{"formula": "D03 Fe3Ge", "case": "-1.2% uniaxial strain along [111]", "xc": "PBEsol", "lowest q = 0 optical phonon frequency ν_opt (minus sign if imaginary) [1/cm]": 219.0}
{"formula": "Sr2Ca2Zn2P2BiSb", "sg": "Cm", "xc": "PET-OMAD-S (machine-learned potential)", "lowest q = 0 optical phonon frequency ν_opt (minus sign if imaginary) [1/cm]": 39.23}
{"formula": "Ca2Cu2AsSb", "sg": "P-6m2", "case": "-1.2% biaxial strain in the (10-10) plane", "xc": "PBEsol", "lowest q = 0 optical phonon frequency ν_opt (minus sign if imaginary) [1/cm]": 45.44}
{"formula": "SnGe4Pb", "sg": "Imm2", "case": "at 3 GPa", "xc": "r2SCAN", "lowest q = 0 optical phonon frequency ν_opt (minus sign if imaginary) [1/cm]": 15.09}
{"formula": "Ca2Li2SeTeF2", "sg": "P4mm", "xc": "HSE06", "lowest q = 0 optical phonon frequency ν_opt (minus sign if imaginary) [1/cm]": 78.53}
{"formula": "ScYPtGa", "sg": "Amm2", "xc": "HSE06", "lowest q = 0 optical phonon frequency ν_opt (minus sign if imaginary) [1/cm]": 92.71}
{"formula": "alpha-VIr", "xc": "LDA", "lowest q = 0 optical phonon frequency ν_opt (minus sign if imaginary) [1/cm]": 126.0}
{"formula": "CsIn2", "sg": "Imma", "xc": "r2SCAN", "lowest q = 0 optical phonon frequency ν_opt (minus sign if imaginary) [1/cm]": 31.96}
{"formula": "Mg2Hg4Se5S", "sg": "Cm", "case": "+1.5% biaxial strain in the (100) plane, other dimensions held", "xc": "PBEsol", "lowest q = 0 optical phonon frequency ν_opt (minus sign if imaginary) [1/cm]": 25.18}
{"formula": "CsLiZnF6", "sg": "P312", "case": "+4.5% shear strain between [11-20] and [1-100]", "xc": "PET-OMat-S (machine-learned potential)", "lowest q = 0 optical phonon frequency ν_opt (minus sign if imaginary) [1/cm]": 39.85}
{"formula": "SnMgTe2", "sg": "P3m1", "xc": "rVV10", "lowest q = 0 optical phonon frequency ν_opt (minus sign if imaginary) [1/cm]": 19.97}
{"formula": "HfWZr2C4", "sg": "Pmmm", "xc": "PBEsol", "lowest q = 0 optical phonon frequency ν_opt (minus sign if imaginary) [1/cm]": 91.67}
{"formula": "NbOsBi", "sg": "F-43m", "case": "on the lattice of NbOsSb", "xc": "r2SCAN", "lowest q = 0 optical phonon frequency ν_opt (minus sign if imaginary) [1/cm]": 178.2}
{"formula": "InYO2", "sg": "P63/mmc", "case": "on the lattice of InBiO2", "xc": "SevenNet-0 (machine-learned potential)", "lowest q = 0 optical phonon frequency ν_opt (minus sign if imaginary) [1/cm]": -33.19}
{"formula": "VSn2S3Se3", "sg": "R3", "case": "+2.4% biaxial strain in the (0001) plane", "xc": "r2SCAN+D3(BJ)", "lowest q = 0 optical phonon frequency ν_opt (minus sign if imaginary) [1/cm]": 59.87}
{"formula": "Ga2GeTe", "sg": "I-42d", "case": "+2% biaxial strain in the (001) plane", "xc": "r2SCAN", "lowest q = 0 optical phonon frequency ν_opt (minus sign if imaginary) [1/cm]": 62.48}
{"formula": "silver aluminium sulfide", "sg": "R-3m", "xc": "PBEsol", "lowest q = 0 optical phonon frequency ν_opt (minus sign if imaginary) [1/cm]": 67.38}
{"formula": "SrZrPt2", "sg": "P4/mmm", "xc": "HSE06", "lowest q = 0 optical phonon frequency ν_opt (minus sign if imaginary) [1/cm]": 69.61}
{"formula": "RuAl7", "sg": "P2/m", "xc": "MACE-MPA-0 (machine-learned potential)", "lowest q = 0 optical phonon frequency ν_opt (minus sign if imaginary) [1/cm]": 92.73}
{"formula": "Sn2PtS6", "sg": "P-3m1", "case": "on the lattice of Sn2PtSe6", "xc": "r2SCAN+rVV10", "lowest q = 0 optical phonon frequency ν_opt (minus sign if imaginary) [1/cm]": 10.30}
{"formula": "PdIn2", "sg": "I4/mcm", "xc": "BEEF-vdW", "lowest q = 0 optical phonon frequency ν_opt (minus sign if imaginary) [1/cm]": 68.78}
{"formula": "zirconium diselenide", "sg": "P63mc", "xc": "r2SCAN+rVV10", "lowest q = 0 optical phonon frequency ν_opt (minus sign if imaginary) [1/cm]": 19.36}
{"formula": "SnGe3C2", "sg": "P3m1", "case": "at 5 GPa", "xc": "r2SCAN", "lowest q = 0 optical phonon frequency ν_opt (minus sign if imaginary) [1/cm]": 65.00}
{"formula": "scandium disilicide", "sg": "P6/mmm", "xc": "PBEsol+U", "lowest q = 0 optical phonon frequency ν_opt (minus sign if imaginary) [1/cm]": 136.5}
{"formula": "ZrSn3Se8", "sg": "P2/m", "xc": "rVV10", "lowest q = 0 optical phonon frequency ν_opt (minus sign if imaginary) [1/cm]": 22.10}
{"formula": "Cs2KZrOH5", "sg": "I4mm", "case": "+1% uniaxial strain along [100]", "xc": "PBEsol", "lowest q = 0 optical phonon frequency ν_opt (minus sign if imaginary) [1/cm]": -109.9, "orientationally averaged electronic relative permittivity ε_r,∞": 3.326, "directionally averaged long-wavelength refractive index": 1.824}
{"formula": "Zr3MnO", "sg": "Pm-3m", "xc": "CHGNet 0.3.0 (machine-learned potential)", "lowest q = 0 optical phonon frequency ν_opt (minus sign if imaginary) [1/cm]": 80.49}
{"formula": "AgInAt4", "sg": "I-4", "case": "+1.6% biaxial strain in the (001) plane, other dimensions held", "xc": "PBEsol", "lowest q = 0 optical phonon frequency ν_opt (minus sign if imaginary) [1/cm]": 17.99}
{"formula": "ordered Ga0.25Al0.75As", "sg": "P-43m", "case": "+3% biaxial strain in the (001) plane", "xc": "PBEsol", "lowest q = 0 optical phonon frequency ν_opt (minus sign if imaginary) [1/cm]": 82.32, "mean phonon thermal conductivity κ_ph at a temperature of 300 K [W/mK]": 34.80, "lattice thermal conductivity κ_⊥ (normal to c) at 300 K [W/mK]": 35.70, "lattice thermal conductivity κ_L along c at 300 K [W/mK]": 33.01, "average κ_L at 300 K (isotopically pure) [W/mK]": 35.16}
{"formula": "Pt8Ag", "sg": "I4/mmm", "xc": "GFN1-xTB (tight binding)", "lowest q = 0 optical phonon frequency ν_opt (minus sign if imaginary) [1/cm]": 75.34}
{"formula": "ordered Cd0.5Hg0.5Te", "sg": "P3m1", "xc": "PBEsol", "lowest q = 0 optical phonon frequency ν_opt (minus sign if imaginary) [1/cm]": 22.45, "mean phonon thermal conductivity κ_ph at a temperature of 300 K [W/mK]": 1.884, "lattice thermal conductivity κ_⊥ (normal to c) at 300 K [W/mK]": 1.872, "lattice thermal conductivity κ_L along c at 300 K [W/mK]": 1.910, "average κ_L at 300 K (isotopically pure) [W/mK]": 1.896}
{"formula": "Au2PdSn", "sg": "I-4m2", "xc": "PBEsol", "lowest q = 0 optical phonon frequency ν_opt (minus sign if imaginary) [1/cm]": 59.27, "phonon-limited in-plane resistivity ρ_ab at 300 K [uOhm cm]": 26.54, "c-axis electron-phonon resistivity at 300 K [uOhm cm]": 25.19, "EPC constant λ": 0.786, "electron MFP at 300 K [nm]": 4.536}